Simulation summary

Task: estimate the r2SCAN+U+rVV10 result for CuPO₃F·2H₂O in P2₁/c, monoclinic.
Answer: calculated band gap 2.7 eV

Task: estimate the DFT-HSE06 result for Li₂C₂N₈·2H₂O in P1̄, triclinic.
Answer: calculated band gap 5.5 eV

Q: What does r2SCAN+rVV10 give for BiSr₄PI₂ in P2/m, monoclinic?
A: The valence-band separation E_v1 − E_v2 is 0.32 eV.

Task: estimate the r2SCAN+rVV10 result for C₄H₄N₆ in Fdd2, orthorhombic.
Answer: d_NN(C–H) 1.08 angstrom and N–N nearest-neighbor distance 1.30 angstrom